Simulation summary

With TM, we obtain for monoclinic Al4 Ni7 Pt1 [Pm, monoclinic] (remark: doubtful: it includes the strain energy of another functional's geometry) an alloy formation enthalpy from the Pnma parent compounds Ni2Al and Pt2Al of -1.914 meV/atom.

With r2SCAN, we obtain for orthorhombic Al1 Ni1 Pt1 [Pnma, orthorhombic] (remark: doubtful) an alloy formation enthalpy from the Pnma parent compounds Ni2Al and Pt2Al of -53.94 meV/atom.